First-principles data

Task: estimate the PBEsol result for fluorite cadmium fluoride (at 9 GPa).
Answer: lattice constant a 5.273 Å, density 6.813 g/cm³, mean distance to the nearest neighbour 2.283 Å, shortest distance from Cd to its first shell of neighbours 2.283 Å, longest distance from Cd to its first shell of neighbours 2.283 Å and change in volume -6.673 %
Experimentally, CdF2 (Fm-3m) at ambient pressure has a density of 6.33 g/cm³ (298 K). Experimentally, CdF2 (fluorite, Fm-3m) at ambient pressure has a = 5.411 Å.

Q: What does HSE03 give for antiperovskite Ca3NBi?
A: The calculated smallest direct gap is 0.848 eV.

Task: estimate the HSE06 result for antifluorite Na2S (Fm-3m).
Answer: calculated band gap 3.49 eV

Q: What does PET-MAD-S 1.6 (machine-learned potential) give for Li2AlZn (#216) (1 + 1 superlattice)?
A: The formation energy is -0.24 eV/atom.